{"formula": "cubic BaTiO3", "sg": "Pm-3m", "case": "uniaxially strained by -1% along [111]", "xc": "PBE", "directionally averaged hole effective mass (harmonic mean) [m_0]": 1.140, "strain energy Es [meV per atom]": 1.289, "σ (uniaxial, tension positive) [GPa]": -2.953}